Calculated properties

bare (100) face of TiN, reaction [C4H10O3Si]H* + MoCl5 → [C4H10O3Si]MoCl4* + HCl at a full inhibitor layer of butyltrihydroxysilane (bound by Si(nBu)(OH)3 → SiC4H11O3* + ½ H2; 5.6 per nm²), less one molecule per cell,, 1.78 nm² periodic slab model
functional: optB88-vdW//r2SCAN+rVV10
remark: not checked against measurements; the adsorbed precursor is ionized, so this holds only at about one per cell
barrier height measured from the adsorbed state: 1.87 eV

the aqueous cleavage of the Si-O bond of Si(NH2)2(OH)-OSiH3 (a cluster model of silicon oxynitride) by HF with H3O⁺, 3 further explicit waters, etchant at 1 mol/L, its parts already together, associative path
functional: r2SCAN-D4/SMD//B3LYP-D4
remark: this method missed its lab check
relative Gibbs energy of intermediate 3 (adduct, 25 °C, separated reactants = 0): -109.3 kJ mol⁻¹
Gibbs free energy of the fourth intermediate (adduct) relative to the separated reactants at 25 °C: -87.5 kJ mol⁻¹
ΔG of the fifth intermediate (adduct) vs. separated reactants at 25 °C: -86.2 kJ mol⁻¹
Gibbs energy ΔG of transition state 6 (silicon–oxygen bond cleavage) at 25 °C referenced to the reactants at infinite separation: -74.3 kJ mol⁻¹
ΔG(separated reactants → product complex) at 25 °C: -102.2 kJ mol⁻¹